Calculated properties

L21 InPt2Sc
functional: r2SCAN
remark: metallic, and in good metals electrons carry most of the heat
bulk/shear modulus ratio: 5.75
longitudinal wave speed cL: 3.87 km s⁻¹
speed of sound (transverse waves): 1.45 km s⁻¹
Debye sound velocity vD: 1.65 km s⁻¹
Debye temperature θD: 189 K
glass limit of κ_lat: 0.56 W m⁻¹ K⁻¹

Sc4Rh [I4/m]
functional: r2SCAN
remark: metallic, and in good metals electrons carry most of the heat
bulk/shear modulus ratio: 2.69
longitudinal wave speed cL: 4.89 km s⁻¹
speed of sound (transverse waves): 2.44 km s⁻¹
Debye sound velocity vD: 2.74 km s⁻¹
Debye temperature θD: 292 K
glass limit of κ_lat: 0.70 W m⁻¹ K⁻¹